First-principles data

ThCoH₃ (Pm3̄m) / DFT-r2SCAN / largest atomic magnetic moment 1.11 μ_B / net magnetization 0.00 T / modulus of the electron spin polarization P(EF) 0.0 % / energy of the lowest non-ferromagnetic order relative to the ferromagnetic state -67.6 meV per magnetic atom
TiRh₆B₄ (P6̄m2) / DFT-r2SCAN (remark: the magnetic order is undecided) / largest atomic magnetic moment 0.36 μ_B / net magnetization 0.05 T / modulus of the electron spin polarization P(EF) 6 % / energy of the lowest non-ferromagnetic order relative to the ferromagnetic state 0.0 meV per magnetic atom